We ran GGA-PBEsol on Hf substituting for Zr in ZrNbV4 in F-43m (1 in 4) and found that its density of states N(E) averaged over approximately EF ± 0.4 eV is 1.506 states/eV per atom.
We ran SevenNet-0 (machine-learned potential) on monoclinic intermetallic Fe3Co8Pd2 in No. 12 and found that its E_f is 0.02 eV atom⁻¹.
When trigonal Co2AlSi2 (cobalt aluminum silicide) in No. 164 is calculated with vdW-DF3-opt2, the density of states N(E) averaged over approximately EF ± 0.4 eV is 0.334 states/eV per atom.
We ran GGA-PBEsol on a (110)-oriented tetragonal intermetallic Ti2CoPd surface in No. 123 (9.9 Å film) and found that its magnetic moment is 0.02 Bohr magnetons per atom.